DFT results

compound & system & method & remark & ΔETS (vs. separated reactants) [eV] & barrier height measured from the adsorbed state [eV] \\
\hline
clean (100) surface of TiN & reaction [C3H5O]* + Ru(EtCp)2 → EtCp* + [C3H5O]Ru(EtCp)* (Ru(EtCp)2 = bis(ethylcyclopentadienyl)ruthenium) at a full inhibitor layer of acetone (bound by acetone → C3H5O* + ½ H2; 3.4 per nm²), 1.78 nm² surface unit cell & optB88-vdW//r²SCAN+rVV10 & not checked against measurements; from a constrained structure, not a true saddle & 3.97 & 4.86 \\